formula & space group & case & functional & remark & result \\
\hline
cubic Hf$_{3}$MoN & Pm$\bar{3}$m & - & PBEsol & - & bulk modulus 189 GPa \\
orthorhombic AcLuS$_{3}$ & Cmcm & - & PBEsol & - & transverse speed of sound in a polycrystal 2.385 km/s; elastic Debye temperature 274.8 K \\
orthorhombic V$_{2}$Ag$_{3}$Au$_{5}$ & Amm2 & - & PBEsol & doubtful & theoretical band gap 0.00 eV \\
hexagonal La$_{2}$YScO$_{6}$ & P$\bar{6}$m2 & - & r²SCAN+D3(BJ)-ATM & without LO-TO splitting & highest zone-center phonon frequency 651 cm-1 \\
monoclinic ordered Sr$_{0.25}$Ca$_{0.75}$Hg$_{2}$ & Cm & - & r2SCAN & doubtful & formation energy -0.53 eV/atom \\
trigonal ordered SiSe$_{0.5}$S$_{1.5}$ & P$\bar{3}$m1 & - & LDA & - & volume 18.4 Å³/atom \\
monoclinic Pt$_{2}$AgAu & P2/m & +2% (001) biaxial strain, out-of-plane dimension fixed & EAM (force field) & - & lowest optical phonon at the zone centre (negative if imaginary) 33.27 cm⁻¹ \\
CdPb2SSe2 & Cmc21 & - & r2SCAN & - & volume 28.2 Å³/atom \\
SrScZn2Ga2 & P-3m1 & - & r²SCAN+rVV10 & doubtful: it includes the strain energy of another functional's geometry & formation energy -0.55 eV/atom \\
tetragonal Sr$_{2}$Se$_{3}$ & I4$_{1}$md & at 3 GPa & PET-OMat-S (machine-learned potential) & - & volume 26.8 Å³/atom \\
orthorhombic MgSc$_{2}$In & Pmmm & - & MS2 & - & density of states within about 0.2 eV of the Fermi level 0.835 states/eV per atom \\
hexagonal ScCdGa & P$\bar{6}$m2 & - & BLYP & - & volume 21.1 Å³/atom \\